Calculated properties

Within r²SCAN, monoclinic Mg₄In₅Sn₂ (P2/m) is found to have an E_form of -0.09 eV atom⁻¹.
hexagonal Mg₃NiAl₃Ge₂ (P6̄2m) was studied in r²SCAN, where its E_form equals -0.29 eV atom⁻¹.
Within r²SCAN, rhombohedral CaY(BO₃)₂ (R3̄) is found to have an elastic stiffness constant C11 of 188 GPa, an elastic stiffness constant C12 of 84.5 GPa, an elastic stiffness constant C13 of 76.2 GPa, an elastic stiffness constant C33 of 110 GPa, an elastic stiffness constant C44 of 44.0 GPa and an elastic stiffness constant C14 of 21.5 GPa.
tetragonal RuRh₅Pt₂ (I4/mmm) was studied in r²SCAN, where its PDOS(EF) of ruthenium 4d orbitals per eV per atom of Ru equals 1.39, its PDOS(EF) of rhodium 4d orbitals per eV per atom of Rh equals 1.07 and its PDOS(EF) of platinum 5d orbitals per eV per atom of Pt equals 0.79.
RbCeSiS4 (P21) was studied in r2SCAN+rVV10, where its average Bader charge of Rb equals 0.85 e, its average Bader charge of Ce equals 1.92 e, its average Bader charge of Si equals 2.70 e and its average Bader charge of S equals -1.37 e.
tetragonal Ta₄ZnGa (P4/mcc) was studied in r²SCAN, where its Ta 5d orbital occupancy per atom equals 4.1, its tantalum 5d band centre (filled states only, Fermi level at zero) equals -2.01 eV, its Zn 3d orbital occupancy per atom equals 9.9, its zinc 3d band centre (filled states only, Fermi level at zero) equals -7.45 eV, its Ga 4s orbital occupancy per atom equals 1.0 and its gallium 4s band centre (filled states only, Fermi level at zero) equals -7.53 eV.
Within r²SCAN, tetragonal Mn₂RhSi (I4̄m2) is found to have a Mn–Mn nearest-neighbor distance of 2.62 Å, a Mn–Rh nearest-neighbor distance of 2.62 Å and a Mn–Si nearest-neighbor distance of 2.62 Å.
Within r²SCAN, tetragonal EuInN (P4/nmm) is found to have an imaginary part of the dielectric constant due to interband transitions at 0.5 eV of 32, an imaginary part of the dielectric constant due to interband transitions at 0.75 eV of 32, an imaginary part of the dielectric constant due to interband transitions at 1 eV of 23, an imaginary part of the dielectric constant due to interband transitions at 1.25 eV of 15, an imaginary part of the dielectric constant due to interband transitions at 1.5 eV of 9.0 and an imaginary part of the dielectric constant due to interband transitions at 2 eV of 4.9.
Within r2SCAN+rVV10, the Mössbauer signal from 119Sn nuclei in monoclinic Ca₂SnBi₆ (C2/m) is found to have a Sn Mössbauer shift δ (w.r.t. CaSnO₃ or SnO₂) of 2.67 mm/s, a Mössbauer quadrupole splitting of tin of -1.45 mm/s, a main component Vzz of the EFG tensor at Sn of 15.4 ×10²¹ V/m² and a tin electric field gradient (EFG) asymmetry parameter of 0.95.
orthorhombic Ta₃Mo (Immm) was studied in r²SCAN, where its PDOS(EF) of tantalum 5d orbitals per eV per atom of Ta equals 0.80 and its PDOS(EF) of molybdenum 4d orbitals per eV per atom of Mo equals 0.59.
monoclinic FrReBr₆ (C2/c) was studied in r2SCAN+rVV10, where its cell volume per atom equals 31.8 Å3/atom.
orthorhombic CH₈BN (Pnma) was studied in r2SCAN+rVV10, where its C 2p orbital occupancy per atom equals 3.2, its carbon 2p band centre (filled states only, valence band top at zero) equals -3.88 eV, its H 1s orbital occupancy per atom equals 0.8, its hydrogen 1s band centre (filled states only, valence band top at zero) equals -3.40 eV, its B 2p orbital occupancy per atom equals 2.5 and its boron 2p band centre (filled states only, valence band top at zero) equals -0.93 eV.